[rev-vdW-DF2] the reaction CH3I* → CH3* + I* on Ir(111): stretched C-I bond length in the TS geometry (bond breaking) = 2.63 Å, abs(ν_imag) at the TS, rigid slab = 384 1/cm, net atomic Bader charges summed over the adsorbate in the transition state = 0.18 e, ZPE(TS) − ZPE(reactant state) = -0.09 eV
[rev-vdW-DF2] the reaction CH3I* → CH3* + I* on Ru(0001): stretched C-I bond length in the TS geometry (bond breaking) = 2.44 Å, abs(ν_imag) at the TS, rigid slab = 244 1/cm, net atomic Bader charges summed over the adsorbate in the transition state = -0.02 e, ZPE(TS) − ZPE(reactant state) = -0.07 eV
[rev-vdW-DF2] CH3I_ad → CH3_ad + I_ad on RhSi(011) (MnP-type, Si-terminated, axes b < a < c): stretched C-I bond length in the TS geometry (bond breaking) = 2.62 Å, abs(ν_imag) at the TS, rigid slab = 337 1/cm, net atomic Bader charges summed over the adsorbate in the transition state = -0.13 e, ZPE(TS) − ZPE(reactant state) = -0.04 eV